Simulation summary

formula & space group & system & functional & remark & calculated band gap Eg [eV] & experimental value \\
\hline
CuAgHgSiS4 & I-4, #82 & - & evGW0@r²SCAN & - & 1.12 & - \\
Hf2SeTe3 & Pm & sheet, 2 layers & HISS & doubtful & 0.48 & - \\
ordered CsK0.5Rb0.5HgTe & P4_222, #93 & - & HSE06 & - & 2.37 & - \\
SrAl2Po4 & I422, #97 & - & HSE06 & - & 1.46 & - \\
Co3PtNi2 & - & (001) film, about 10 Å thick, with Ru for the outermost Co & rev-vdW-DF2 & - & 0.00 & - \\
AgCu9 & C2/m, #12 & (010) surface, 5.4 Å thick film & PBEsol & - & 0.00 & - \\
Sc4Pd5Ag & P4/mmm, #123 & (110) surface, 9.3 Å thick film & HSE06 & - & 0.00 & - \\
LaIrSn3 & I4mm, #107 & (100) surface, 7.1 Å thick film & r2SCAN & - & 0.00 & - \\
Mg3Sn5O8 & P4mm, #99 & - & HSE06 & - & 1.74 & - \\
Co2Pt3NiCu2 & P-1 & - & HSE12 & - & 0.00 & - \\
SrAg2Te2 & C2/c, #15 & - & HISS & - & 2.12 & - \\
rock-salt NaCl & Fm-3m & (001) surface, 11.2 Å film & HSE06@PBE & - & 6.38 & bulk NaCl (Fm-3m): band gap = 8.97 eV \\
CoCu3Al6 & P3m1, #156 & (11-20) surface, 6.1 Å thick film & HISS & - & 0.00 & - \\
W2N3 & P63/mmc & sheet, 3 layers & HSE12s & - & 0.00 & - \\
ordered In0.5Al0.5P0.25As0.75 & Cmm2, #35 & - & TASK & - & 2.17 & - \\
ordered InAs0.25P0.25Sb0.5 & I-4, #82 & - & CAM-B3LYP & - & 2.56 & - \\
Ti2Ag & I4/mmm, #139 & (100) surface, 5.8 Å thick film & HSE06 & - & 0.00 & - \\
BaTiH4 & R-3m & (11-20) surface, 5.2 Å film & BLYP & - & 0.00 & - \\
V4Rh & C2/m, #12 & (001) surface, 15.7 Å thick film & HISS & - & 0.00 & - \\
CaMgPt2Al & I-4m2, #119 & (100) surface, 10.2 Å thick film & r2SCAN & - & 0.00 & - \\
V2Mo3Cr4 & P-3m1, #164 & (10-10) surface, 10.9 Å thick film & PBEsol & - & 0.00 & - \\
MgYAl & P-62m, #189 & (10-10) surface, 12.6 Å thick film & HSE06 & - & 0.00 & - \\
RhPt2Sn4 & C2/m, #12 & - & HISS & - & 0.00 & - \\
ordered PbSnSe0.25S1.25Te0.5 & Fmm2, #42 & - & r2SCAN & - & 0.00 & - \\